Calculated properties

V16SiC4 in C2/m, neutral V vacancy (site 2 of 6), 42-atom cell, from the pure elements
functional: r2SCAN+D3(BJ)-ATM
formation enthalpy: 4.58 eV

Ag2BaGeS4 in I222, neutral vacancy on the sulfur sublattice, 32-atom cell, from the pure elements
functional: MACE-MPA-0+D3(BJ) (machine-learned potential)
formation enthalpy: 2.00 eV

ordered Si0.5Sn0.5 in Fmmm, neutral interstitial lithium atom, 48-atom cell, Si-rich
functional: r2SCAN
formation enthalpy: -0.27 eV

Ga2Al5P7 in Imm2, neutral Al vacancy (site 3 of 3), 28-atom cell, from the pure elements
functional: optB86b-vdW
remark: doubtful: it includes the strain energy of another functional's geometry
formation enthalpy: 4.96 eV

Sc3PtC in Imma, neutral Pt-on-Sc antisite (15-fold site), 30-atom cell, from the pure elements
functional: r2SCAN
formation enthalpy: 0.12 eV

Cd2Zn4S3Se3 in Pm, neutral Zn vacancy (site 2 of 4), 24-atom cell, from the pure elements
functional: r2SCAN
formation enthalpy: 4.03 eV

SnInSr2 in Fm-3m, neutral indium-on-tin antisite, 32-atom cell, from the pure elements
functional: N12
remark: doubtful: it includes the strain energy of another functional's geometry
formation enthalpy: 0.35 eV

Ni4SrSbAs2 in P4/mmm, neutral interstitial oxygen atom, 32-atom cell, from the pure elements
functional: vdW-DF-cx
remark: doubtful: it includes the strain energy of another functional's geometry
formation enthalpy: -1.64 eV

UCaLiF8 in I-4, neutral interstitial helium atom, 33-atom cell, from the pure elements
functional: r2SCAN
remark: doubtful: it includes the strain energy of another functional's geometry
formation enthalpy: 0.43 eV

Bi3Pt2Mg8 in Cmmm, neutral vacancy on the bismuth sublattice (11-fold site), 26-atom cell, from the pure elements
functional: LDA
remark: doubtful: it includes the strain energy of another functional's geometry
formation enthalpy: 1.35 eV

W3Nb in P42/mmc, neutral vacancy on the tungsten sublattice (12-fold site), 32-atom cell, Nb-rich
functional: PBEsol
formation enthalpy: 3.80 eV

Nb4ZnAlC2 in P-6m2, neutral Zn-on-C antisite, 32-atom cell, from the pure elements
functional: HSE06
remark: doubtful: it includes the strain energy of another functional's geometry
formation enthalpy: 5.89 eV